First-principles data

| compound | space group | theory | volume [Å³ per atom] |
|---|---|---|---|
| CdHe2HfF6 | #225 | DFT (LDA) | 14.2 |